Calculated properties

When a free-standing (110) film of 7 cation layers cut from tetragonal (P42/nmc) HfO2 (indexed on a 3.6 × 3.6 × 5.2 Å cell, bare, held to its symmetry) is calculated with PBEsol on r2SCAN+rVV10 geometries (remark: not checked against measurements), the energy of the crystal that it was cut from relative to the bulk monoclinic (P21/c) phase is 134.8 meV per cation.
We ran one-shot HSE06 on r2SCAN+rVV10 orbitals and geometries on a Pca2_1 ZrO₂ (001) slab in vacuum (6 cation layers) (polar axis c, with 1 × (O²⁻ added on the positive face and O²⁻ taken off on the negative face) per 27 Å² cell, faces named by its polarization as cut) (remark: not checked against measurements) and found that its energy of the crystal that it was cut from relative to the bulk monoclinic (P21/c) phase is 62.4 meV per cation.
When a free-standing (110) slab of tetragonal (P42/nmc) Hf₀.₅Zr₀.₅O₂ with 6 cation layers (indexed on a 3.6 × 3.6 × 5.2 Å cell, Hf and Zr in alternate planes, 1×2 cell, bare, held to its symmetry) is calculated with r2SCAN on r2SCAN+rVV10 geometries (remark: not checked against measurements), the energy of the crystal that it was cut from relative to the bulk monoclinic (P21/c) phase is 114.1 meV per cation.